{"compound": "Co3Si", "space_group": "No. 194", "system": "As-for-Si substitution (As_Si), 1 in 6", "method": "PBEsol", "remark": "doubtful: the cells may be in different spin or electronic states, so their differences needn't come from the stated change", "substitutional energy [eV]": 1.24}
{"compound": "NbTaLi2O6", "space_group": "No. 25", "system": "S-for-O substitution (S_O) (next to 1 Nb), 1 in 18", "method": "rev-vdW-DF2", "remark": "doubtful: it includes the strain energy of another functional's geometry", "substitutional energy [eV]": 3.17}
{"compound": "AgY2NaSe4", "space_group": "No. 10", "system": "Co-for-Ag substitution (Co_Ag), 1 in 4", "method": "LDA", "remark": "doubtful: it includes the strain energy of another functional's geometry", "substitutional energy [eV]": 1.29}
{"compound": "SiTe2", "space_group": "No. 15", "system": "B-for-Si substitution (B_Si), 1 in 12", "method": "LDA", "substitutional energy [eV]": 1.42}
{"compound": "Cu2SrAsSb", "space_group": "No. 129", "system": "Bi-for-Sb substitution (Bi_Sb), 1 in 8", "method": "r2SCAN+SOC", "remark": "doubtful: it includes the strain energy of another functional's geometry", "substitutional energy [eV]": 0.63}
{"compound": "NiB", "space_group": "No. 15", "system": "Al-for-B substitution (Al_B), 1 in 16", "method": "r2SCAN+SOC", "remark": "doubtful: it includes the strain energy of another functional's geometry", "substitutional energy [eV]": 1.61}
{"compound": "BiTi4N2S", "space_group": "No. 187", "system": "Sn-for-Ti substitution (Sn_Ti) (site 1 of 2), 1 in 16", "method": "r2SCAN-L", "remark": "doubtful: it includes the strain energy of another functional's geometry", "substitutional energy [eV]": 5.88}
{"compound": "Ag3NaS2", "space_group": "No. 227", "system": "Au-for-Ag substitution (Au_Ag), 1 in 12", "method": "LDA", "remark": "doubtful: it includes the strain energy of another functional's geometry", "substitutional energy [eV]": 0.22}
{"compound": "hexagonal La2O3", "system": "Ge-for-O substitution (Ge_O) (6-fold site), 1 in 18", "method": "PBEsol", "substitutional energy [eV]": 8.09}
{"compound": "Ga3InP3Sb", "space_group": "No. 6", "system": "Cd-for-In substitution (Cd_In), 1 in 4", "method": "PET-OMat-S (machine-learned potential)", "substitutional energy [eV]": 0.49}
{"compound": "Ta3CN2", "space_group": "No. 187", "system": "O-for-N substitution (O_N) (site 1 of 2), 1 in 16", "method": "OFR2", "remark": "doubtful: it includes the strain energy of another functional's geometry", "substitutional energy [eV]": -1.36}
{"compound": "Zn3BaP3", "space_group": "No. 223", "system": "In-for-Zn substitution (In_Zn), 1 in 12", "method": "r2SCAN", "substitutional energy [eV]": 0.26}
{"compound": "Mg2SeI2", "system": "S-for-Se substitution (S_Se) in a sheet, 1 in 7", "method": "vdW-DF2", "remark": "doubtful: it includes the strain energy of another functional's geometry", "substitutional energy [eV]": -0.50}
{"compound": "WNb2TiC2", "space_group": "No. 6", "system": "N-for-C substitution (N_C) (next to 5 Nb and 1 Ti), 1 in 8", "method": "PBEsol", "substitutional energy [eV]": -1.76}
{"compound": "Cd3Mg3S5Se", "space_group": "No. 6", "system": "Ag-for-Mg substitution (Ag_Mg) (site 3 of 3), 1 in 6", "method": "HSE06", "remark": "doubtful: it includes the strain energy of another functional's geometry", "substitutional energy [eV]": 4.13}
{"compound": "Zn9AgIr2", "space_group": "No. 123", "system": "Cd-for-Zn substitution (Cd_Zn) (site 1 of 4), 1 in 36", "method": "r2SCAN+rVV10", "remark": "doubtful: it includes the strain energy of another functional's geometry", "substitutional energy [eV]": 0.25}
{"compound": "Be2Si2P3As", "space_group": "No. 5", "system": "Sb-for-As substitution (Sb_As), 1 in 6", "method": "PBEsol", "substitutional energy [eV]": 0.99}
{"compound": "CrMn4O8", "space_group": "No. 12", "system": "Zn-for-Mn substitution (Zn_Mn) (site 2 of 3), 1 in 8", "method": "r2SCAN+rVV10", "remark": "not the ground state", "substitutional energy [eV]": 0.99}
{"compound": "CoIrMn4Si2", "space_group": "No. 115", "system": "Rh-for-Ir substitution (Rh_Ir), 1 in 4", "method": "PET-OMat-S (machine-learned potential)", "substitutional energy [eV]": -0.05}
{"compound": "SnGeSe4", "space_group": "No. 1", "system": "Sb-for-Se substitution (Sb_Se) (site 3 of 4), 1 in 24", "method": "HSE06", "remark": "doubtful: it includes the strain energy of another functional's geometry", "substitutional energy [eV]": 1.68}
{"compound": "Y3AlO6", "space_group": "Cmc21", "system": "Cd substituting for Al, 1 in 4", "method": "PBEsol", "substitutional energy [eV]": 7.02}
{"compound": "GeF2", "space_group": "P212121", "system": "Cu substituting for Ge, 1 in 8", "method": "rVV10", "substitutional energy [eV]": 2.34}
{"compound": "Pt9Pd2Au", "space_group": "P4/mmm", "system": "Ni substituting for Pt (site 3 of 4), 1 in 36", "method": "MACE-MPA-0 (machine-learned potential)", "substitutional energy [eV]": -0.03}
{"compound": "VTi3CN3", "space_group": "No. 160", "system": "B-for-N substitution (B_N) (site 2 of 3), 1 in 12", "method": "PBEsol", "substitutional energy [eV]": 2.07}